TiNiGe2 (space group Pmn21), -0.75% uniaxial strain along [100] | PBE | volume per atom: 15.1 Å^3/atom
NiO2, sheet | HSE06 (remark: doubtful: the step to a band edge, which was taken from another method's bands, may not hold here) | calculated E_g (direct): 3.256 eV
Rb4CuPBr3 (space group P-6m2), at 1 GPa | RPBE | magnetization M: 0.00 Bohr magnetons per atom
Ru7Nb5TaTi (space group Amm2) | r2SCAN | ΔH_f: -0.36 eV atom⁻¹